First-principles data

| Crystal | System | Functional | Remark | C 1s binding energy (referenced to the vacuum level of the adsorbate-free surface, calibrated to one measured line) [eV] |
|---|---|---|---|---|
| α-cristobalite SiO2(101) with 4.9 single silanols per nm² | C atom (in C9H24N3Zr; bonded to 3 H and C; one of 3 alike) of the adsorbed product of the step O-H* + Zr(NEtMe)4 → O-Zr(NEtMe)3* + HNEtMe, coverage 0.61 per nm² | PBEsol ΔSCF on r2SCAN+rVV10 geometries | its lab check passed, but had no case like this; the product may have lower forms | 290.07 |